First-principles data

According to HSE06 hybrid DFT, a (100)-oriented film of Sr2NiO3Cl (~8 Å thick) has an ionization potential (IP) of 5.80 eV.
According to HSE06 hybrid DFT, nickel at the zinc position in stannite Cu2ZnGeS4 in I-42m (1 of 4 replaced) (remark: doubtful) has a total spin moment m_s of the cell of 2 μ_B.
At the HSE06 hybrid DFT level, the (110) surface of CaScHf2N4 in Imma (thickness t = 4.6 Å) shows a work function Φ of 2.49 eV.
At the vdW-DF2 level, the (110) surface of W5Mo in C2/m (12.0 Å film) shows a work function Φ of 4.45 eV.